Formula	Space group	Functional	Incompressibility [GPa]
Zr4CrZn3	P4/mmm	DFT-r2SCAN	118